[HSE06] 4H-SiC, Mn_Si, at the h site of Si, total magnetic moment 4 μ_B for q = -1 and 5 μ_B for q = -2 (remark: such barriers missed their lab check, and real ones can be far lower): classical electron trapping barrier from configuration-coordinate potential energy curves, defect charge -1 before capture = 0.29 eV, electron capture barrier from Marcus theory (initial charge state -1) = 0.34 eV, Marcus barrier for hole capture in charge state -2 = 2.12 eV
[DD-r²SCAN] beta-Si3N4, O_i, N↑ − N↓ equivalent to 1 μB at q = -1 and 0 μB at q = -2 (remark: one charge is never the lowest (negative U); the carrier changes its orbital on the way; one vibration describes it poorly; from an extrapolated curve; such barriers missed their lab check, and real ones can be far lower): classical activation energy for hole capture at charge -2, from the CC diagram = 0.05 eV
[HISS] monoclinic HfO2 (P21/c), N on O's site, on the O site with 3 Hf neighbours at a mean 2.08 Å, net spin 1 μB at charge +4 and 0 μB at charge +3, in a metastable form at charge +4 (remark: it has rearranged away from the named sites; one charge is never the lowest (negative U); such barriers missed their lab check, and real ones can be far lower): classical electron trapping barrier from configuration-coordinate potential energy curves, defect charge +4 before capture = 2.42 eV, electron capture barrier from Marcus theory (initial charge state +4) = 1.92 eV
[r²SCAN] InGaZnO4 (P2/m), Li on Zn's site next to a vacancy of O, with its cations ordered, on the O site with 3 In + 1 Zn neighbours at a mean 2.12 Å, net spin 0 μB at charge +1 and 1 μB at charge 0, in a metastable form at charge +1 (remark: one charge is never the lowest (negative U); one charge would lose its carrier to a band; such barriers missed their lab check, and real ones can be far lower): classical activation energy for hole capture at charge 0, from the CC diagram = 0.24 eV
[r²SCAN] c-In2O3, O_i, N↑ − N↓ equivalent to 1 μB at q = -1 and 0 μB at q = -2 (remark: one charge is never the lowest (negative U); such barriers missed their lab check, and real ones can be far lower): classical electron trapping barrier from configuration-coordinate potential energy curves, defect charge -1 before capture = 0.16 eV, electron capture barrier from Marcus theory (initial charge state -1) = 0.14 eV
[DD-r²SCAN] wurtzite GaN (P63mc), Ir on Ga's site, net spin 1 μB at charge +1 and 2 μB at charge 0 (remark: from an extrapolated curve; such barriers missed their lab check, and real ones can be far lower): classical electron trapping barrier from configuration-coordinate potential energy curves, defect charge +1 before capture = 0.58 eV, classical activation energy for hole capture at charge 0, from the CC diagram = 0.95 eV
[DD-r²SCAN] monoclinic ZrO2, Ca_Zr, N↑ − N↓ equivalent to 1 μB at q = -1 and 0 μB at q = -2 (remark: one charge is never the lowest (negative U); such barriers missed their lab check, and real ones can be far lower): classical electron trapping barrier from configuration-coordinate potential energy curves, defect charge -1 before capture = 2.26 eV
[HISS] AlN, Ge_N, N↑ − N↓ equivalent to 1 μB at q = +4 and 2 μB at q = +3 (remark: one charge is never the lowest (negative U); an unsure charge correction; from an extrapolated curve; such barriers missed their lab check, and real ones can be far lower): classical activation energy for hole capture at charge +3, from the CC diagram = 0.00 eV